{"compound": "K2MnS2", "space_group": "#72", "system": "uniaxial [100] strain of +0.75%", "method": "LAK", "net magnetization [μB/atom]": 1.00}
{"compound": "TlMnF3", "space_group": "#221", "method": "HSE06", "net magnetization [μB/atom]": 0.00}
{"compound": "Co2Pt", "space_group": "#12", "system": "up-down-up-down spin configuration", "method": "r²SCAN", "net magnetization [μB/atom]": 0.00}
{"compound": "ZrCo2P2", "space_group": "#139", "method": "HSE06", "net magnetization [μB/atom]": 0.33}
{"compound": "AlMnPd6", "space_group": "#123", "method": "HSE06", "net magnetization [μB/atom]": 0.67}
{"compound": "La2Dy2Ge2O", "space_group": "#139", "method": "HSE06", "net magnetization [μB/atom]": 1.25}
{"compound": "Ba2MnNbO6", "space_group": "#225", "method": "r2SCAN+SOC", "remark": "not the ground state", "net magnetization [μB/atom]": 0.40}
{"compound": "PbRuO3", "space_group": "#62", "system": "at p = 8 GPa", "method": "GGA-PBEsol", "remark": "doubtful: the cell's symmetry or starting geometry may have kept it from a lower structure", "net magnetization [μB/atom]": 0.11}
{"compound": "Ba3Co2O6", "space_group": "#139", "method": "HSE06", "net magnetization [μB/atom]": 0.67}
{"compound": "BaCrS2", "space_group": "#129", "system": "under biaxial strain of +3% in the (001) plane", "method": "WC", "net magnetization [μB/atom]": 1.00}
{"compound": "NbMoCo", "space_group": "#156", "method": "LDA", "net magnetization [μB/atom]": 0.17}
{"compound": "Ti4MnAu3", "space_group": "P4/mmm", "method": "HSE06", "net magnetization [μB/atom]": 0.21}
{"compound": "FeOI", "space_group": "#13", "method": "LDA+U", "net magnetization [μB/atom]": 0.00}
{"compound": "Li14Mn2O9", "space_group": "#147", "method": "r2SCAN+rVV10", "net magnetization [μB/atom]": 0.40}
{"compound": "KLa2MnO5", "space_group": "#71", "system": "↑↑↓ spin order", "method": "LDA", "net magnetization [μB/atom]": 0.14}
{"compound": "MnSn2", "space_group": "#140", "system": "+2.4% (110) biaxial strain, out-of-plane dimension fixed", "method": "r²SCAN", "net magnetization [μB/atom]": 1.18}